Simulation summary

crystal; symmetry; system; functional; remark; result
HfNi4S4; I-42m; +1% biaxial strain in the (110) plane; BLYP; -; electronic density of states near the Fermi level (within about 0.2 eV) 0.882 states/eV per atom
Pb₂NbSnO₆; P4/mmm; -; r2SCAN; doubtful; electronic density of states near the Fermi level (within about 0.2 eV) 0.447 states/eV per atom
MgGeBi₂; P4/mmm; -; optB88-vdW; doubtful; "electronic density of states near the Fermi level (within about 0.2 eV) 0.514 states/eV per atom; ⟨v_F⟩ 9.059 10⁵ m/s"
WNbS₄; P-6m2; -; GFN1-xTB (tight binding); -; electronic density of states near the Fermi level (within about 0.2 eV) 0.742 states/eV per atom
Hf₂NbSe₂Te₄; P3m1; under biaxial strain of +4.5% in the (0001) plane; TASK; -; electronic density of states near the Fermi level (within about 0.2 eV) 0.298 states/eV per atom
Hf₃VCo₄; P4/mmm; under biaxial strain of +2% in the (001) plane, other dimensions fixed; PBEsol; -; "electronic density of states near the Fermi level (within about 0.2 eV) 0.958 states/eV per atom; spin polarisation in the vicinity of the Fermi level 21.99 %; maximum local spin moment 1.076 μ_B; mean in-plane stress σ_∥ (positive = tensile) 7.097 GPa"
Mg₂HfZrRh₂Ga₂; P-4m2; -; PBEsol; -; electronic density of states near the Fermi level (within about 0.2 eV) 0.542 states/eV per atom
2H-niobium disulphide; P6₃/mmc; under biaxial strain of +0.75% in the (0001) plane; rev-vdW-DF2; -; "electronic density of states near the Fermi level (within about 0.2 eV) 0.929 states/eV per atom; E_strained − E_unstrained 1.432 meV atom⁻¹; mean in-plane stress σ_∥ (positive = tensile) 1.742 GPa"
Cu5AgP; P4/mmm; +4.5% shear strain between [110] and [001]; r2SCAN; -; "electronic density of states near the Fermi level (within about 0.2 eV) 0.316 states/eV per atom; E_strained − E_unstrained 2.727 meV atom⁻¹; shear stress 1.582 GPa"
Ta3SnSi; Cmmm; on the lattice of Zr3SnSi; r2SCAN; doubtful; electronic density of states near the Fermi level (within about 0.2 eV) 0.606 states/eV per atom
LaCuO3; R-3c; -0.5% biaxial strain in the (0001) plane; HSE06; -; electronic density of states near the Fermi level (within about 0.2 eV) 0.156 states/eV per atom
Sc₃CoPt₂; P4/mmm; -; LDA; -; "electronic density of states near the Fermi level (within about 0.2 eV) 0.647 states/eV per atom; spin polarisation in the vicinity of the Fermi level -4.16 %; maximum local spin moment 0.216 μ_B"